Ag2 Ga2 Mg2 S5 Se1 (P1)
functional: r²SCAN
hole mass (harmonic mean over directions): 1.127 m_e
highest zone-centre vibration of the computed cell: 392.7 cm⁻¹
energy of mixing from MgAgGaSe3 and MgAgGaS3 in the Cm structure: -4.605 meV/atom

Ge1 S2 Sr1 (R-3m)
functional: LDA (VWN)
remark: doubtful
hole mass (harmonic mean over directions): 0.524 m_e

Al4 As4 S1 Zn1 (R3m)
functional: GAM
hole mass (harmonic mean over directions): 0.284 m_e

Ge1 S1 Sb2 Te3 (R3m)
functional: r²SCAN+rVV10
remark: doubtful: the gap is so narrow that the bands may be inverted
hole mass (harmonic mean over directions): 0.113 m_e

K2 Li1 P1 (R3m)
functional: optB88-vdW
remark: doubtful: it relaxed to a cell whose proportions differ from the given one's by over 8%
hole mass (harmonic mean over directions): 0.499 m_e
shear modulus (Hill average): 9.98 GPa
Young's modulus (Hill average): 24.52 GPa
elastic constant C11: 43.38 GPa
elastic constant C12: 15.25 GPa

Se2 Sn1 Sr1 (R-3m)
functional: r²SCAN
hole mass (harmonic mean over directions): 0.336 m_e

S4 Si1 Sn1 (I-4)
functional: TASK
hole mass (harmonic mean over directions): 0.979 m_e

Cd2 Mg1 Te4 Zn1 (R3m)
functional: GAM
hole mass (harmonic mean over directions): 0.217 m_e
shear modulus (Hill average): 13.97 GPa
Young's modulus (Hill average): 36.33 GPa
elastic constant C11: 50.97 GPa
elastic constant C12: 20.93 GPa

Se2 Te1 Zn3 (C222)
functional: r²SCAN
hole mass (harmonic mean over directions): 0.274 m_e

Bi1 F2 O6 S2 Sb1 (Pm)
functional: r²SCAN
hole mass (harmonic mean over directions): 2.770 m_e
highest zone-centre vibration of the computed cell: 1012 cm⁻¹

Al1 Ga5 P4 Sb2 (Pmm2)
functional: PBEsol
hole mass (harmonic mean over directions): 0.237 m_e
shear modulus (Hill average): 42.65 GPa
Young's modulus (Hill average): 106.7 GPa
Poisson's ratio (Hill average): 0.251
Vickers hardness (empirical estimate): 6.440 GPa

Li1 Na1 Te1 (F-43m)
functional: AK13
hole mass (harmonic mean over directions): 1.076 m_e

Cd1 Mg3 S1 Se1 Te2 (Cm)
functional: rev-vdW-DF2
remark: doubtful
hole mass (harmonic mean over directions): 0.390 m_e

CsMg4PAs2 (P4/mmm)
functional: r²SCAN+D3(BJ)
hole mass (harmonic mean over directions): 1.050 m_e

H6 Ir1 Na1 Pb1 (P3m1)
functional: MN15-L
hole mass (harmonic mean over directions): 1.540 m_e

CdN6 (C2)
functional: r²SCAN
hole mass (harmonic mean over directions): 2.363 m_e
highest zone-centre vibration of the computed cell: 2187 cm⁻¹

Ba1 S5 Sr4 (I4/mmm)
functional: WC
hole mass (harmonic mean over directions): 0.491 m_e

Cd1 Se3 Te1 Zn3 (P3m1)
functional: PBEsol
hole mass (harmonic mean over directions): 0.207 m_e
shear modulus (Hill average): 22.42 GPa
Young's modulus (Hill average): 59.37 GPa
elastic constant C11: 86.20 GPa
elastic constant C12: 42.67 GPa

Ag1 Lu1 O1 S1 (Cmme)
functional: HSE06
remark: doubtful
hole mass (harmonic mean over directions): 0.473 m_e

Al1 In1 Se4 Sr1 (P4/nbm)
functional: r²SCAN+D3(BJ)-ATM
hole mass (harmonic mean over directions): 0.837 m_e
highest zone-centre vibration of the computed cell: 383.9 cm⁻¹

Al4 Ga1 N2 P3 (I-4m2)
functional: r²SCAN
remark: doubtful: the gap is so narrow that the bands may be inverted
hole mass (harmonic mean over directions): 0.320 m_e

Ag1 Hg1 Li1 Si1 Te4 (I-4)
functional: mBJ
remark: doubtful
hole mass (harmonic mean over directions): 0.889 m_e

Al3 As5 B1 In1 (R3m)
functional: HSE06
remark: doubtful: the gap is so narrow that the bands may be inverted
hole mass (harmonic mean over directions): 0.229 m_e

RbKZn2P2 (P-3m1)
functional: r²SCAN
hole mass (harmonic mean over directions): 0.222 m_e

Cd1 Mg1 S6 Zn4 (P3m1)
functional: r²SCAN+D3(BJ)
hole mass (harmonic mean over directions): 0.643 m_e

Al1 In1 Se4 (C2/m)
functional: PBEsol+D3(BJ)
hole mass (harmonic mean over directions): 0.579 m_e

Ga1 Mg1 Se2 Te2 Tl1 (C2)
functional: PBEsol
hole mass (harmonic mean over directions): 0.096 m_e
shear modulus (Hill average): 14.39 GPa
Young's modulus (Hill average): 37.07 GPa
Poisson's ratio (Hill average): 0.288
longitudinal speed of sound in a polycrystal: 2.921 km/s

F6 Fe1 In1 Pb1 (P3m1)
functional: r²SCAN+rVV10
hole mass (harmonic mean over directions): 1.925 m_e
largest spin moment on one atom: 4.104 μB

Ga3BP4 (P-4m2)
functional: TM
hole mass (harmonic mean over directions): 0.248 m_e

Ag2CdSiSe4 (I-42m)
functional: LDA
remark: doubtful
hole mass (harmonic mean over directions): 0.675 m_e

Ca3 Nb2 O9 Sr1 (P-3m1)
functional: r²SCAN+D3(BJ)
remark: doubtful
hole mass (harmonic mean over directions): 1.872 m_e

Ga1 I5 Rb4 (I4)
functional: PBEsol
hole mass (harmonic mean over directions): 1.724 m_e
shear modulus (Hill average): 5.32 GPa
Young's modulus (Hill average): 13.80 GPa
elastic constant C11: 25.90 GPa
elastic constant C12: 6.61 GPa